Computed values

crystal; space group; system; functional; result; experiment
KRh3Te3; No. 157; -; r2SCAN+rVV10; total magnetic moment per atom 0.00 μB per atom; -
ZnAu2RhO4; No. 10; compare: mixture; DFT-PBE; "V_atom (PBE) 12.90 Å³ per atom; formation energy ΔE_f at the Perdew–Burke–Ernzerhof level -0.653 eV atom⁻¹"; -
NdPt2B2C; No. 139; -; r2SCAN+rVV10; "volumetric mass density 11.95 g/cm³; energy above the lowest-energy combination of other phases 10 meV per atom; electronic DOS g(E_F) 0.35 per eV per atom"; -
YPaO4; No. 12; -; DFT-r2SCAN; ε_∞ (r2SCAN) 4.96; -
RbSb4F13; I4/m; -; r2SCAN+D3; ΔE_f -2.53 eV atom⁻¹; -
MgCl2; Pbcn; -; DFT-HSE06; calculated direct gap E_g^dir 6.17 eV; MgCl2 (R-3m): band gap = 9.2 eV
C4Cl6; C2; -; r2SCAN+rVV10; lattice energy (E_latt) 62.3 kJ/mol; -
Ba3AlS4Cl; No. 140; -; DFT-PBE; calculated direct gap E_g^dir 3.04 eV; -